Simulation summary

We ran r2SCAN on lithium yttrium oxide (LiYO2) (Pnma, #62) and found that its hole eff. mass (a direction) is 2.9 m₀, its hole effective mass along the b axis is 3.9 m₀ and its effective hole mass along the crystallographic c axis is 5.1 m₀.